DFT results

According to PBE+D3(BJ), AgIn₂Bi₂ [I4mm] has a volume per atom of 25.9 Å³ per atom.
According to optB88-vdW, ScSbSTe2 [R3m] has a volume per atom of 28.5 Å³ per atom.
At the r2SCAN meta-GGA level, YInAlN₃ [P3m1] shows a volume per atom of 11.8 Å³ per atom.
At the PET-MAD-S 1.6 (machine-learned potential) level, LuGa₂AlS₆ [R3] shows a volume per atom of 19.3 Å³ per atom.